Simulation summary

[evGW0@PBEsol] In2Al2PSbAs2 (space group Cmm2): calculated band gap = 0.91 eV
[r²SCAN] Pt2Ag7 (space group P-62m): density of states within about 0.4 eV of the Fermi level = 0.338 states/eV per atom
[HSE06] Sc5Pd4Al (space group P4/mmm), (101) surface, 9.7 Å film: work function = 3.69 eV
[r2SCAN+D3(BJ)] beta-TeO3, Be-for-Te substitution, 1 in 8: net spin moment of the cell = 4 μB, largest spin moment on one atom = 0.541 μB
[r2SCAN+SOC] SrHfZr2N4 (space group R3m), neutral Hf vacancy, 32-atom cell, from the pure elements (remark: doubtful: it includes the strain energy of another functional's geometry): formation energy = 4.81 eV
[r²SCAN] Sc3PdAl3Si2 (space group P-62m), (10-10) surface, 17.1 Å film: density of states within about 0.2 eV of the Fermi level = 0.357 states/eV per atom
[PET-OMat-S (machine-learned potential)] C15 NbCo2, Cr-for-Co substitution, 1 in 16: substitution energy = 0.17 eV
[HSE06] Co2AlSi (space group P4/mmm), (110) surface, 3.8 Å film (remark: doubtful): net magnetic moment = 0.67 μB/atom
[HSE06] LaRhPdSi2 (space group I-4m2), neutral antisite Rh on the Si sublattice, 25-atom cell: density of states within about 0.4 eV of the Fermi level = 0.514 states/eV per atom
[TM] Au8In3 (space group C2/m), neutral H interstitial, 33-atom cell, In-rich (remark: doubtful: it includes the strain energy of another functional's geometry): formation energy = 0.91 eV
[HSE06] Ag2HgGeSe2Te2 (space group Fmm2), (110) facet, 9.2 Å film (remark: doubtful: it includes the strain energy of another functional's geometry): surface energy = 0.23 J/m2
[HSEsol+SOC] Ba2PdCuAl6 (space group R-3m), Ca-for-Ba substitution, 1 in 8: density of states within about 0.4 eV of the Fermi level = 0.232 states/eV per atom
[r²SCAN] HfZrGa6 (space group P4/mmm), Sn-for-Ga substitution (next to 8 Ga and 4 Hf), 1 in 24: lattice constant a = 4.097 Å, lattice constant c = 8.205 Å, mean distance from the doped site to its 12 nearest neighbours = 2.965 Å, change in volume per atom = 1.655 %
[HSEsol] MgSnBi2 (space group I-42d), (110) surface, 9.5 Å film: ionization energy = 4.74 eV
[r²SCAN] FeGe2 (space group I4/mcm): density of states within about 0.4 eV of the Fermi level = 0.388 states/eV per atom, spin polarisation near the Fermi level = -7.09 %, largest spin moment on one atom = 1.683 μB; vs measured: ordered moment 1 μB (for Fe, 4.2 K, approximate)
[PBEsol] LiRaAgAs2 (space group I-4m2), (100) facet, 9.2 Å film: work function = 3.02 eV